DFT results

formula & system & theory & remark & Si 2p3/2 BE (vs. E$_{vac}$ of the adsorbate-free surface, one-point calibration to experiment) [eV] & Si 2p3/2 chemical shift referenced to the substrate's own Si 2p3/2 line [eV] & initial-state part of BE(Si 2p3/2) − BE(substrate Si 2p3/2) [eV] & final-state term of ΔE$_B$(Si 2p3/2) relative to the substrate peak [eV] \\
\hline
Si(100)-(2×1), with one H on each dimer atom & surface Si atom (bonded to H and 2 Si, and to Al of the adsorbate; 0.2 Å above the adsorbate-free surface's top heavy atom) beside reacted AlHMe2 (inserted into a surface Si-Si bond), coverage 0.85 per nm² & r2SCAN ΔSCF on r2SCAN+rVV10 geometries & its lab check passed, but had no case like this; other products may be lower & 103.62 & -0.23 & -0.55 & 0.32 \\
clean p(2×2)-reconstructed Si$_{0.5}$Ge$_{0.5}$(100) surface with asymmetric dimers & Si atom (in C3H9Si; bonded to 3 C, and to Ge of the surface) of reacted SiMe3Cl (split into C3H9Si (on Ge) and Cl (on Si)), at a coverage of 0.82/nm² & r2SCAN ΔSCF on r2SCAN+rVV10 geometries & its lab check passed, but had no case like this; one random arrangement of the alloy; other products may be lower & 104.78 & 0.57 & -0.50 & 1.07 \\